Computed values

r2SCAN on HSE06 geometries predicts that Cu_Ge in argutite (GeO2) (0 charge state, S = 3/2, symmetry close to Cs) has a total spin population on the Cu atoms of 1.07 electrons, a total spin population on the Ge atoms of -0.03 electrons and a total spin population on the O atoms of 1.96 electrons.

DD-PBE0 on HSE06 geometries gives the Hf_Si–Cu_i complex in quartz (O2Si) (space group No. 154) (spin-1/2 center with charge +2 and roughly C1 symmetry) a total spin population on the Cu atoms of 0.85 electrons, a total spin population on the Hf atoms of 0.00 electrons, a total spin population on the O atoms of 0.15 electrons and a total spin population on the Si atoms of 0.00 electrons.

HSE06 hybrid DFT gives the Y_Hf–Cu_i complex in baddeleyite-type HfO2 (spin-1/2 center with charge -1 and roughly C1 symmetry) (remark: this charge is never the stable one) a total spin population on the Cu atoms of 0.26 electrons, a total spin population on the Hf atoms of 0.38 electrons, a total spin population on the O atoms of 0.36 electrons and a total spin population on the Y atoms of 0.00 electrons.

HSE06 hybrid DFT predicts that the Cu_Zn–S_O complex in wurtzite OZn (space group No. 186) (0 charge state, S = 1/2, symmetry close to Cs) has a total spin population on the Cu atoms of 0.70 electrons, a total spin population on the O atoms of 0.16 electrons, a total spin population on the S atoms of 0.12 electrons and a total spin population on the Zn atoms of 0.02 electrons.